First-principles data

| Crystal | Space group | Case | Theory | Ionisation energy [eV] |
|---|---|---|---|---|
| FePS | P21/c | (010) surface, ending in PS over 2 Fe, from the bulk band edges | r2SCAN meta-GGA | 5.48 |
| AlY3O6 | R-3 | (21-34) facet, terminated by Y2O3 over YO3, from the bulk band edges | r2SCAN meta-GGA | 5.38 |
| ordered ZnTe0.5Se0.5 | Cm | (30-1) facet, terminated by ZnTeSe (out of Zn3Te2Se2) over Zn, from the bulk band edges | HSE06 hybrid DFT | 5.81 |
| SnSr2O4 | P4_2/ncm | (110) facet, terminated by O over Sr, from the bulk band edges | HSE06 hybrid DFT | 5.71 |
| V4Ba3O13 | C2/c | (20-1) facet, terminated by O over O and VO3, from the bulk band edges | r2SCAN meta-GGA | 7.78 |
| SnMnCa | P4/nmm | (001) facet, terminated by Ca over Sn, from the bulk band edges | r2SCAN meta-GGA | 2.64 |
| double perovskite IrMgLa2O6 | - | (010) facet, terminated by a half-occupied layer of O over a half-occupied layer of O, La, O, MgIr, O, La and 2 O, from the bulk band edges | HSE06 hybrid DFT | 5.08 |
| CuBaTe2O7 | Ama2 | (010) facet, terminated by Ba over 2 O, from the bulk band edges | HSE06 hybrid DFT | 5.67 |
| ordered Hg0.5Cd0.5Te | P3m1 | (10-10) facet, terminated by a half-occupied layer of HgTe over CdTe, from the bulk band edges | HSE06 hybrid DFT | 5.40 |
| ZnLa2BaO5 | I4/mcm | (102) facet, terminated by La over O, from the bulk band edges | r2SCAN meta-GGA | 4.10 |
| IrCa3SrO6 | C2 | (010) facet, terminated by 2 Sr over 2 O, from the bulk band edges | HSE06 hybrid DFT | 3.01 |
| VZrO4 | P2/c | (010) facet, terminated by 2 O over Zr, from the bulk band edges | r2SCAN+U | 6.42 |